Ta2S3 (No. 11) was studied in PET-OMAD-S (machine-learned potential), where its frequency of the lowest Γ-point optical mode (negative values denote imaginary frequencies) equals 82.79 1/cm. CoNi2Cu2Al5 (No. 99) was studied in PET-OMat-S (machine-learned potential), where its frequency of the lowest Γ-point optical mode (negative values denote imaginary frequencies) equals 86.60 1/cm. Within PET-OMat-S (machine-learned potential), Mn3Ga2Al (No. 65) is found to have a frequency of the lowest Γ-point optical mode (negative values denote imaginary frequencies) of 147.8 1/cm. VPd5Cu4 (No. 123) was studied in GGA-PBEsol, where its frequency of the lowest Γ-point optical mode (negative values denote imaginary frequencies) equals 71.73 1/cm. Al2GeSe (No. 122) was studied in GGA-PBEsol, where its frequency of the lowest Γ-point optical mode (negative values denote imaginary frequencies) equals 77.92 1/cm. Within GGA-PBEsol, BaVF6 (No. 148) is found to have a frequency of the lowest Γ-point optical mode (negative values denote imaginary frequencies) of 27.58 1/cm. VTeSe4 (No. 12) was studied in rVV10, where its frequency of the lowest Γ-point optical mode (negative values denote imaginary frequencies) equals 67.80 1/cm. Within SevenNet-l3i5 (machine-learned potential), Sc6SiSe5 (No. 12) is found to have a frequency of the lowest Γ-point optical mode (negative values denote imaginary frequencies) of 84.94 1/cm. Within PET-MAD-S 1.6 (machine-learned potential), Hf3Au2CuAl3 (No. 189) is found to have a frequency of the lowest Γ-point optical mode (negative values denote imaginary frequencies) of 89.02 1/cm. Hf2Rh2In (No. 127) was studied in PET-MAD-S 1.6 (machine-learned potential), where its frequency of the lowest Γ-point optical mode (negative values denote imaginary frequencies) equals 54.38 1/cm. IrNi5Zn6 (Cmmm) was studied in GGA-PBEsol, where its frequency of the lowest Γ-point optical mode (negative values denote imaginary frequencies) equals 53.03 1/cm. LaRhP (No. 194) was studied in PET-OMat-S (machine-learned potential), where its frequency of the lowest Γ-point optical mode (negative values denote imaginary frequencies) equals -65.90 1/cm. Within Stillinger-Weber (force field), Cd4HgS4Te (Cm) is found to have a frequency of the lowest Γ-point optical mode (negative values denote imaginary frequencies) of 57.17 1/cm. Within SevenNet-0 (machine-learned potential), RbAu3Si (R3m) is found to have a frequency of the lowest Γ-point optical mode (negative values denote imaginary frequencies) of 27.19 1/cm. Hf2ZrN (Cmmm) was studied in SevenNet-l3i5 (machine-learned potential), where its frequency of the lowest Γ-point optical mode (negative values denote imaginary frequencies) equals 89.09 1/cm. Within GGA-PBEsol, CaZnAsH (No. 166) is found to have a frequency of the lowest Γ-point optical mode (negative values denote imaginary frequencies) of 77.06 1/cm.